First-principles data

We ran rev-vdW-DF2 on the reaction MoOCl4(g) + 3/2 N2H4(g) → Mo(s) + 3/2 N2(g) + 4 HCl(g) + H2O(g) (remark: this method missed its lab check, putting depositions too far uphill) and found that its electronic energy of reaction is 0.48 eV, its Δ<sub>r</sub>G at 200 °C, p<sub>i</sub> = 1 bar for every gas is -2.67 eV, its Δ<sub>r</sub>G at 300 °C, p<sub>i</sub> = 1 bar for every gas is -3.21 eV and its Δ<sub>r</sub>G at 400 °C, p<sub>i</sub> = 1 bar for every gas is -3.76 eV.